Computed values

Compound; Symmetry; System; Method; Surface energy [J/m2]
Si2Te3; C2/c; (010) surface; r2SCAN; 0.1